Simulation summary

## 4H-SiC (space group P63mc), defect pair of titanium at the silicon position and nitrogen at an interstitial site, 4H polytype, charge 0, spin 1/2, on the quasi-cubic site of Si, about Cs symmetry, nucleus: Si with 1 N at 1.67 Å and 3 C at 1.85 to 1.86 Å, 1.67 Å from the atom with the most spin
HSE06 hybrid DFT results
remark: the isotropic part lacks core polarization
²⁹Si principal hyperfine coupling constant (smallest in magnitude): 21.2 MHz
²⁹Si hyperfine parameter A_2 (principal values ordered by magnitude): 21.3 MHz
²⁹Si A-tensor eigenvalue of greatest magnitude: 22.0 MHz

## SiO2 on Si(001) (model 3), Si atom (bonded to 1 H at 1.47 Å and 3 Si at 2.32 to 2.33 Å; bonded to the added H; 2.1 Å into the Si from the interface) at a Si vacancy with added 3 H (charge -1; 3.3 Å into the Si from the interface) in a stack
r²SCAN ΔSCF on HSE06 geometries results
remark: atoms' shifts narrowly missed their lab check; one small model of the interface; the frozen core made Si's shifts 12% too large in test molecules
Si 2p binding energy shift with respect to the same atom without the defect: -0.39 eV

## Re (space group P63/mmc), free-standing 1.34 nm thick (0001) film, 6 atomic layers, 300 K, current along [11-20]
PBEsol on rescaled r²SCAN geometries results
remark: not checked against measurements
ballistic conductance divided by width (G_b/W): 20.6 G₀/nm
ballistic conductance normalised to cross-sectional area: 1.20 ×10¹⁵ S/m²
area-normalized ballistic conductance relative to bulk: 1.03
electrical conductivity normalized to the bulk value for the same constant relaxation time: 1.14

## bare a-InGaZnO4, band of the Al-O stretch of O bonded to Al and three Zn (mixed with the motion of the slab's own bonds; one mode per cell) at the reacting site before the step AlMe2* → AlMe* + Me* (earlier: AlMe3 monomer dissociates at its bond to Me), 1.2 nm² cell
rev-vdW-DF2 results
remark: such values missed their lab check in r2SCAN+rVV10; one small patch, and a learned potential made the glass
harmonic wavenumber: 642 cm⁻¹

## Pca2_1 Hf0.5Zr0.5O2 (001) slab in vacuum (6 cation layers), polar axis c, Hf and Zr in alternate planes, 1×2 cell, with 2 × (OH⁻ added on the positive face and H⁺ added on the negative face), doped with 1 La for Hf and 1 F for O per 53 Å² cell, dopants in the outermost cation layer at the polarization's positive face
one-shot HSE06 on r²SCAN+rVV10 orbitals and geometries results
remark: not checked against measurements
E_sol(La), hexagonal La2O3 and HF consumed, monoclinic HfO2 and H2O released: -2.228 eV per La

## HF attack on a Hf(OH)3-OHf(OH)3 cluster representing HfO2 with Hf–O bond rupture in aqueous medium, 1 further explicit water, etchant at 1 mol/L, a path on which the metal first binds the new group
r²SCAN-D4/SMD//B3LYP-D4 results
remark: this method missed its lab check; the change with temperature is unreliable; the metal has fewer neighbors than in many solids, so may react far more easily than its film; the metal may hold too few waters; ωB97M-V's barriers on metals are below measured ones; forms with a further bridge, which can be much lower, were left out
lg(k/s⁻¹) per bond from Eyring theory at 80 °C and c(etchant) = 1 mol/L: 3.2

## A-type La2O3, tin at the lanthanum position, charge -2, spin 1/2, about C1 symmetry, nucleus: Sn with 3 O at 2.27 to 2.31 Å, part of the defect and with the most spin
HSE06 hybrid DFT results
remark: this charge is never the stable one; the isotropic part lacks core polarization
isotropic ¹¹⁹Sn hyperfine coupling constant A_iso: 864 MHz
anisotropic part (A∥ − a)/2 of the ¹¹⁹Sn hyperfine interaction: -407 MHz

## hydroxylated monoclinic HfO2 (-111) facet with 2.3 terminal OH and 2.3 μ-OH groups per nm², I atom (bonded to Si; one of 2 alike) of intact adsorbed SiI4, coverage 0.76 per nm²
HSE06 ΔSCF on r²SCAN+rVV10 geometries results
remark: not checked against measurements; partly dissociated, with a bond stretched by over 18%; at best metastable, as a reacted form is lower
I 3d5/2 binding energy minus that of I bonded to Si in gaseous SiI4: -1.58 eV